SnPd2Ca5 [I4/mcm, No. 140] by DFT (r2SCAN) -> V/N 28 A^3/atom